According to r²SCAN, ordered LiVSe0.5S1.5 (P3m1, no. 156) has an atomisation energy per atom of 4.26 eV/atom and a calculated density of 3.86 g/cc. At the r²SCAN level, CaNiN (P4/mmm) shows an atomisation energy per atom of 4.58 eV/atom and a calculated density of 4.21 g/cc. According to r2SCAN+rVV10, PuNCl (R-3m, no. 166) has an atomisation energy per atom of 5.24 eV/atom and a calculated density of 8.22 g/cc. According to r²SCAN, LiMnPu2O8 (Cmmm, no. 65) has an atomisation energy per atom of 5.29 eV/atom and a calculated density of 7.87 g/cc. At the r²SCAN level, Li3Bi3NpS8 (R-3m) shows an atomisation energy per atom of 3.69 eV/atom and a calculated density of 5.47 g/cc. According to r²SCAN, RbPu2O6 (P-1, no. 2) has an atomisation energy per atom of 5.41 eV/atom and a calculated density of 6.39 g/cc. According to r2SCAN+rVV10, CsUS2 (R-3m, no. 166) has an atomisation energy per atom of 5.00 eV/atom, a DOS(EF) of 0.19 per eV per atom, a bare linear specific-heat coefficient γb of 1.76 mJ/(mol K²) and a calculated density of 6.03 g/cc. According to r²SCAN, SrLa2C (P-3m1, no. 164) has an atomisation energy per atom of 4.42 eV/atom, a DOS(EF) of 0.91 per eV per atom, a bare linear specific-heat coefficient γb of 8.60 mJ/(mol K²) and a calculated density of 4.60 g/cc.